crystal; case; method; remark; ΔEB(O 1s, initial state) with respect to the pristine-film O average [eV]; O 1s BE shift (initial state only, same atom, defective minus pristine) [eV]
low-density non-crystalline InGaZnO4 (mass density 4.75 g/cm³); "O atom (bonded to 2 In and 2 Zn; 3.39 Å from the defect) at an O vacancy (charge 0; the missing O was bonded to 3 In; nearest metals In at 1.8 Å, In at 1.9 Å, In at 2.3 Å, Ga at 3.2 Å and Zn at 3.6 Å)"; r2SCAN meta-GGA; "not checked against measurements; a learned potential made the glass; with the core hole its sign may differ"; -0.18; -0.06